Simulation summary

WZnSrBaO6 (#216) by PET-OMAD-S+D3(BJ) (machine-learned potential) (remark: doubtful: the cell and its end members may not have kept one structure) => energy of mixing ΔE_mix (reference states: Sr2ZnWO6 and Ba2ZnWO6, both in space group Fm-3m) 5.570 meV per atom